DFT results

| Crystal | System | Theory | Remark | net Ru growth per cycle at 100 °C [atoms/nm²] | net Ru growth per cycle at 200 °C [atoms/nm²] |
|---|---|---|---|---|---|
| thermal ALD of Ru on Ru(0001) from Ru(dmpd)2, then H2O | doses: 10 Pa for 2 s then 100 Pa for 10 s, with 5 s purges, dmpd: 2,4-dimethylpentadienyl | a mean-field microkinetic model on rev-vdW-DF2 (worse than guessing on published processes) | this model missed its lab check; the model has no sink for the precursor's carbon, so any that stays limits growth; no growth of Ru, with solid C favoured; that may be false, as this functional puts deposition too far uphill | 0.00 | 0.00 |